DFT results

BeCd2Zn5S8 (space group R3m) by GGA-PBEsol -> static k value 9.3